Computed values

(1 1 0)-oriented tetragonal Zr$_4$AgZn surface (#123), 9.2 Å slab / MACE-MPA-0 (machine-learned potential) / specific surface energy: 1.51 J/m2
rhombohedral TiZrTaSe$_6$ (#146), sheet, 1L / HSE06+D3(BJ) / theoretical band-gap energy: 0.00 eV
Hf3S2Se3Te (Cm), neutral Te-on-S antisite (site 2 of 2), 27-atom cell, from the pure elements / rVV10 / formation energy E$_f$: 1.49 eV
Fe3Co8Ni2 (C2/m) / SevenNet-0 (machine-learned potential) / B$_0$: 156 GPa
rhombohedral FeSnPb$_2$O$_6$ (#146) / rev-vdW-DF2 / DOS near E$_F$ (about ±0.4 eV): 0.373 states/eV per atom / degree of spin polarisation around E$_F$: -95.48 % / maximum spin magnetic moment on a single atom: 1.710 Bohr magnetons
Y3PTe2 (P-3m1), (10-10) surface, 14.3 Å film / AM05 (remark: doubtful: it includes the strain energy of another functional's geometry) / specific surface energy: 1.17 J/m2
rhombohedral Mg$_4$Zn$_3$O$_7$ (#166), substitutional In on the Zn site (site 1 of 2), 16.7% In-doped / DFT-r2SCAN / cell parameter a: 3.010 Å / c-axis lattice parameter: 52.30 Å / mean distance between the dopant and its 6 nearest neighbours: 2.410 Å / lattice volume change on a per-atom basis: 3.174 %
monoclinic Hf$_3$SnS$_8$ (#10) / MS-B86bl / theoretical width of the largest electronic gap close to E$_F$: 0.623 eV / theoretical HOMO-LUMO energy gap ΔE$_{HL}$: 0.623 eV
magnesium metasilicate post-perovskite, substitutional Lu on the Mg site, 1 out of 6 / DFT-r2SCAN (remark: doubtful) / energy of substitution: 2.34 eV
(0 0 1)-oriented monoclinic Co$_2$PtNi$_8$ surface (#12), 10.7 Å slab / BEEF-vdW / E$_{vac}$ − E$_F$: 4.50 eV
(11-20)-oriented trigonal BaRuPtO$_6$ surface (#149), 7.9 Å slab / DFT-r2SCAN / maximum spin magnetic moment on a single atom: 0.870 Bohr magnetons
(0001)-oriented rhombohedral Ta$_3$Mo$_4$ surface (#166), 19.5 Å slab / r²SCAN+SOC / E$_{vac}$ − E$_F$: 3.91 eV